Calculated properties

1. CsKIn2Sb8 (Pmn2_1): strained cells' levels (r2SCAN, without spin-orbit coupling) conduction-band deformation potential 3.6 eV
2. Se2S (C2), temperature: 900, bands: hse06, carriers: electrons, doping: 19: strained cells' levels (r2SCAN, without spin-orbit coupling) conduction-band deformation potential 3.6 eV